First-principles data

## AlN, substitutional iron on the aluminum site (FeAl), charge +1, spin 2, about C3v symmetry, nucleus: Al with 4 N at 1.89 to 1.90 Å, 4.36 Å from the atom with the most spin, mean of 3 alike
DFT-HSE06 results
remark: the isotropic part lacks core polarization
principal ²⁷Al hyperfine value (smallest in size): -0.11 MHz
principal ²⁷Al hyperfine value (middle in size): -0.12 MHz
principal ²⁷Al hyperfine value (largest in size): 0.65 MHz